| Compound | Case | Functional | Remark | k_stretch(Sr–Si) for the 4 nearest Si atoms [eV/Å²] |
|---|---|---|---|---|
| beta-SiC | strontium-for-carbon substitution (Sr_C), charge state +4 | DFT-PBEsol | from a small supercell, whose images affect the defect strongly; rough, as an atom is too loosely held to be harmonic | 7.3 |